{"compound": "Sn₂NaI₅", "space_group": "Cmcm", "system": "neutral Sn vacancy (V_Sn)", "method": "r2SCAN", "M_tot(with vacancy) − M_tot(pristine) [μB]": 0.00}
{"compound": "GaIn₃Ge₁₀N₁₆", "space_group": "P1", "system": "neutral In vacancy (V_In)", "method": "r2SCAN", "M_tot(with vacancy) − M_tot(pristine) [μB]": 1}
{"compound": "W₃CoN₆", "space_group": "Cm", "system": "neutral N vacancy (V_N)", "method": "r2SCAN", "M_tot(with vacancy) − M_tot(pristine) [μB]": 0.00}
{"compound": "chalcopyrite AlLiTe₂", "system": "neutral Al vacancy (V_Al)", "method": "r2SCAN+rVV10", "M_tot(with vacancy) − M_tot(pristine) [μB]": 1}
{"compound": "NbSbO₅", "space_group": "P2₁/c", "system": "neutral O vacancy (V_O)", "method": "PBEsol", "M_tot(with vacancy) − M_tot(pristine) [μB]": 0.00}
{"compound": "Zn₈Sr₇NaO₁₆", "space_group": "Cm", "system": "neutral O vacancy (V_O)", "method": "r2SCAN", "M_tot(with vacancy) − M_tot(pristine) [μB]": -1.21}
{"compound": "Hf₈Ba₇KN₁₆", "space_group": "R3̄m", "system": "neutral N vacancy (V_N)", "method": "r2SCAN", "M_tot(with vacancy) − M_tot(pristine) [μB]": 0.00}
{"compound": "Mg₂Sr₆As₂Te₅", "space_group": "R3̄m", "system": "neutral Te vacancy (V_Te)", "method": "r2SCAN+rVV10", "M_tot(with vacancy) − M_tot(pristine) [μB]": 0.00}